First-principles data

Zn6TiO8 (Fm-3m)
functional: LDA+U
lowest optical-branch frequency at the BZ center (negative for an imaginary mode): 69.31 1/cm
average high-frequency dielectric constant: 4.926
long-wavelength refractive index n_∞ averaged over polarisation directions: 2.220
n_e − n_o: 0.000

monoclinic LaIn2BiTe6 (Cm, #8)
functional: rVV10
lowest optical-branch frequency at the BZ center (negative for an imaginary mode): 20.33 1/cm

orthorhombic AlCu5 (Cmmm, #65)
functional: r²SCAN
lowest optical-branch frequency at the BZ center (negative for an imaginary mode): 157.1 1/cm

tetragonal ordered Cd0.5Zn0.5SnAs2 (I-4, #82), at 3 GPa
functional: PBEsol
lowest optical-branch frequency at the BZ center (negative for an imaginary mode): 41.13 1/cm

YMnCo4 (F-43m)
functional: PBEsol
lowest optical-branch frequency at the BZ center (negative for an imaginary mode): 140.7 1/cm

trigonal BiSrAsO6 (P312, #149), -2.4% biaxial strain in the (0001) plane
functional: r²SCAN
lowest optical-branch frequency at the BZ center (negative for an imaginary mode): 106.2 1/cm

tetragonal Ga2Ag2Sc (I4/mmm, #139)
functional: r²SCAN
lowest optical-branch frequency at the BZ center (negative for an imaginary mode): 81.51 1/cm

monoclinic Ca2CdRbCsO4 (Cm, #8)
functional: r²SCAN
lowest optical-branch frequency at the BZ center (negative for an imaginary mode): -67.03 1/cm
average high-frequency dielectric constant: 3.499
long-wavelength refractive index n_∞ averaged over polarisation directions: 1.871

trigonal In3P2 (P-3m1, #164)
functional: SOGGA11
lowest optical-branch frequency at the BZ center (negative for an imaginary mode): 76.64 1/cm

tetragonal PdKCsH2 (I4mm, #107)
functional: LDA
lowest optical-branch frequency at the BZ center (negative for an imaginary mode): 41.29 1/cm

tetragonal GaMnIr2 (P4/mmm, #123), on the lattice of Ir2ZnGa
functional: HSE06
lowest optical-branch frequency at the BZ center (negative for an imaginary mode): 118.5 1/cm

monoclinic PbC2Si5 (Cm, #8)
functional: PET-MAD-S 1.6 (machine-learned potential)
remark: doubtful: it relaxed to a cell whose proportions differ from the given one's by over 8%
lowest optical-branch frequency at the BZ center (negative for an imaginary mode): 71.58 1/cm